DFT results

With r2SCAN+rVV10, we obtain for a single adatom of Co on the Cu(111) substrate capped with one pseudomorphic Rh layer (remark: this method missed its lab check on metal adatoms; the slab's magnetism may be an artefact; the added element's arrangement is assumed) an energy change on adsorbing an isolated atom on the surface (negative if bound) of -3.574 eV.